First-principles data

compound & space group & method & remark & alloy formation enthalpy from the Pm-3m parent compounds SrTiO$_3$ and BaTiO$_3$ [meV atom⁻¹] \\
\hline
cubic BaSrTi$_2$O$_6$ & Fm-3m, cubic & DFT (r2SCAN) & doubtful: it includes the strain energy of another functional's geometry & 7.608 \\